Calculated properties

Compound; Space group; Case; Functional; Remark; Result
amorphous In-Ga-O with In:Ga = 3:1; -; "O atom (bonded to 4 In; 3.13 Å from the defect) at an O vacancy holding two H (charge 0; as two H on metals; the missing O was bonded to 3 In and 1 Ga; nearest metals In at 2.1 Å, Ga at 2.2 Å, In at 2.3 Å, In at 2.4 Å and In at 3.3 Å)"; HSE06 on r²SCAN geometries; "such values missed their lab check; a learned potential made the glass"; C_Q(¹⁷O) -1.94 MHz
InAlP₂:Si (P-4m2, 12.5% of In sites, [Si] = 1.4×10²¹ cm⁻³); -; ordered alloy, neutral dopants in a periodic supercell, undoped r2SCAN lattice parameters, without SOC; LAK on r²SCAN geometries; "the same calculation in HSE06 missed its lab check; the sampled k-points may miss some valleys"; "m*_e,opt 0.495 m_0; intraband plasma frequency 1.95 eV"
interstitially incorporated Mo in amorphous Zn₂SiO₄; -; charge q = +3, average of all cells; r²SCAN+rVV10 on r²SCAN geometries; "not checked against measurements; a learned potential made the glass"; E_m for migration 10 Å away from the lowest-energy site 3.22 eV
a-InGaZnO (In:Ga:Zn = 2:3:1); -; "O atom (bonded to 2 In and 1 Ga; to 3 In without the defect; 3.53 Å from the defect) at interstitial H (charge -1; as a hydroxyl; nearest metals Zn at 2.2 Å, In at 2.4 Å, In at 2.6 Å, In at 2.8 Å and Ga at 3.3 Å)"; r²SCAN; "not checked against measurements; a learned potential made the glass; metals trap two of the electrons, and in HSE06 such forms are almost never as stable as charge +1; without the cell's charged background, about 0.2 eV higher per unit of positive charge; with the core hole its sign may differ"; "initial-state O 1s core-level shift (CLS) from the mean O binding energy in the defect-free film -0.68 eV; initial-state O 1s core-level shift (CLS) from the same atom's binding energy in the pristine structure -0.77 eV"
surface decomposition of CH₂N(CH₂)CH₂CH₂N* to CH₂CH₂N(CH₂)CH₂* + N* on the Al termination of Ni₂Al₃(101̄1); -; -; harmonic transition-state theory on optB88-vdW//rev-vdW-DF2; the same calculation in rev-vdW-DF2 missed its lab check on barriers; "log10 of the forward rate coefficient in s⁻¹ at 200 °C 0.9; log10 of the forward rate coefficient in s⁻¹ at 300 °C 3.1; log10 of the forward rate coefficient in s⁻¹ at 400 °C 4.7; log10 of the backward rate constant in site⁻¹ s⁻¹ at 300 °C and unit coverages -4.7"
diamond cubic Si; Fd-3m; Al on Si's site next to Ga on Si's site, net spin 1 μB at charge -1 and 0 μB at charge -2; HISS + one-dimensional multiphonon theory with HSE06 coupling; "the pair isn't bound at some charges; such values missed their lab check badly, and real capture can be far faster"; electron capture cross section by direct multiphonon emission at 300 K for the defect in charge state -1 9.7e-18 cm²
amorphous In-Zn-O with In:Zn = 2:1; -; "In atom (bonded to 5 O; 3.99 Å from the defect) at two interstitial H from a split H2 (charge 0; as one H on metal and a hydroxyl; the metals nearest to either H are Zn at 1.7 Å, In at 2.1 Å, In at 2.6 Å, In at 2.8 Å and In at 2.9 Å)"; r²SCAN; "such values missed their lab check, which had only other elements; a learned potential made the glass"; "nuclear quadrupole interaction constant C_Q(¹¹⁵In) -200 MHz; electric-field-gradient (EFG) asymmetry η 0.23"
zincite (zinc(II) oxide); -; (F_O + Ag_Zn) complex, charge 0, atom: F with 3 Zn at 2.07 to 2.09 Å and 1 Ag at 2.55 Å, part of the defect; HSE06 ΔSCF on r²SCAN geometries; such values missed their lab check, which had only other elements; ΔE_B(F 1s) relative to F_O (q = +1) -0.66 eV